Computed values

We ran r²SCAN+rVV10 on the reaction CH3* + H* → CH4(g) (recombinative desorption) at two neighbouring top atoms (Ga-CH3 and Ga-H) on (0001)-oriented GaN with an otherwise H-terminated surface and one Si in place of the nearest top atom of the same kind that is not bound to the reacting site (0.75 ML H coverage, 1.05 nm² surface cell) (remark: its electronic state is in doubt) and found that its ΔZPE of reaction (to separated products) is 0.02 eV.
We ran r²SCAN on Sc on Si's site in alpha-quartz SiO2 (P3221) (charge -1) (remark: such values missed their lab check; the frozen core may make Si's shifts 10 to 20% too large) and found that its initial-state contribution to the Si 2p XPS binding-energy shift from the pristine crystal, averaged over 4 atoms 3.2 Å from the defect centre is -1.41 eV.
We ran ωB97X-D3(BJ) on gaseous Si(OH)3(Si(OH)3) and found that its dipole moment is 0.12 D.
When gaseous OsH (name: osmium monohydride) is calculated with ωB97M-V//ωB97X-D3(BJ), the ΔE_relax (cation, neutral geometry → cation geometry) is 0.00 eV.